First-principles data

With PBEsol, we obtain for an atomically thin sheet of GeS an ionization potential of 5.12 eV.
Calculations on the (010) surface of TiVO4 (Cmmm) (9.8 Å film) with PBEsol yield a density of states within about 0.2 eV of the Fermi level of 0.347 states/eV per atom, a spin polarisation near the Fermi level of 99.11 % and a largest spin moment on one atom of 1.330 μB.
Calculations on the MnCoB$_4$(110) surface (Pmm2, orthorhombic) (9.4-Å-thick slab) with LDA (remark: doubtful: it includes the strain energy of another functional's geometry) yield a surface energy of 2.76 J/m².
With PBE, we obtain for TeSe (C2, monoclinic) a shortest distance between two atoms of 2.633 Å.
With LDA, we obtain for a sheet of HfSeS (P3m1) (1 layer) (remark: doubtful) an ionization potential of 6.06 eV.
With PBE, we obtain for HfTi$_5$N$_6$ (C2/m, monoclinic) (remark: doubtful: it includes the strain energy of another functional's geometry) a formation energy of -1.91 eV per atom.
Calculations on a neutral In-site vacancy (next to 2 As and 2 P) in In$_4$PAs$_2$Sb (Pmm2, orthorhombic) (32-atom host supercell, chemical potentials taken from the elemental phases) with r2SCAN+D3(BJ)-ATM (remark: doubtful: it includes the strain energy of another functional's geometry) yield a formation energy of 4.06 eV.
With SevenNet-0 (machine-learned potential), we obtain for a neutral In vacancy (site 2 of 2) in In2GaAlO6 (R3) (40-atom cell, from the pure elements) a formation energy of 6.89 eV.
Calculations on an atomically thin sheet of WMoSe$_3$Te with HSE06@PBE yield a calculated band gap of 1.93 eV.
With r2SCAN, we obtain for Sc$_3$In$_2$N$_5$ (C2/m, monoclinic) (remark: doubtful) a hole mass (harmonic mean over directions) of 0.835 m_e.
With rVV10, we obtain for an atomically thin sheet of PbBr$_2$ (R$\bar{3}$m, rhombohedral) (3 monolayers) a cleavage energy of 0.24 J/m².
With LDA, we obtain for the wurtzite CdO(10$\bar{1}$0) surface (P6$_3$mc, hexagonal) (15.5-Å-thick slab) a surface energy of 0.96 J/m². Experiment gives CdO (Fm-3m) a mean surface energy of 0.5 J/m² (rough surface enthalpy from heat of dissolution of powder, heat of solution calorimetry).